crystal & space group & case & method & remark & result \\
\hline
InGa5AlAs7 & R3m, rhombohedral & point defect v(Ga) (q = 0) (site 1 of 5), cell size N_atoms = 42 & r²SCAN & - & average outward displacement of the defect's nearest neighbors -0.135 angstrom; largest host-atom relaxation distance 0.196 angstrom \\
CsK2InF4 & Cm, monoclinic & - & HSE & - & formation energy per atom -2.49 eV atom⁻¹ \\
Cd4ZnSeTe4 & Cm & Al substituting for Cd (site 3 of 4), 12.5% Al & HSE & - & calculated largest eigenvalue gap in the neighborhood of the Fermi level 1.425 eV; calculated energy of the lowest unoccupied state relative to the highest occupied state 0.000 eV \\
ZrSn3S6Se2 & P3m1 & As substituting for S (site 4 of 6), 1 in 18 & rVV10 & - & substitutional energy 1.88 eV \\
Os2SiGe & P21, monoclinic & - & HSE & - & mean Ge–neighbor distance (4 nearest neighbors) 2.454 angstrom; mean Si–neighbor distance (4 nearest neighbors) 2.405 angstrom \\
KMnCl3 & P21/m & (010) surface, 7.8 Å film & HSE & not the ground state & ionization potential 7.15 eV \\
La2FeAlO6 & I4/m & neutral Al vacancy, 40-atom cell, from the pure elements & r²SCAN & not the ground state & defect formation enthalpy ΔHf 8.36 eV \\
Fe2Al3Si & Fd-3m, cubic & point defect Pt(Fe), site fraction 1/8 & mTASK & doubtful: the cells may be in different spin or electronic states, so their differences needn't come from the stated change & average DOS within approximately ±0.4 eV of the Fermi level 0.422 states/eV per atom; net spin magnetization integrated over the cell 1.993 Bohr magnetons \\
Fe2MoMn & Immm, orthorhombic & - & PBEsol+DMFT & - & largest persistent d-electron local moment in the paramagnet 3.133 Bohr magnetons; maximum instantaneous local moment of a d shell 3.392 Bohr magnetons \\
LaRu2SiAs & I4mm, tetragonal & point defect v(Si) (q = 0), 25-atom supercell, elemental reference states & HSE & doubtful: it includes the strain energy of another functional's geometry & defect formation enthalpy ΔHf 4.85 eV \\
Ca5Ag4Zn & P4/mmm, tetragonal & - & r²SCAN & - & average DOS within approximately ±0.2 eV of the Fermi level 0.708 states/eV per atom \\
NaAgN2O4(010) slab & Fdd2, orthorhombic & 8.3-Å-thick slab & BLYP & - & ionization potential 5.84 eV \\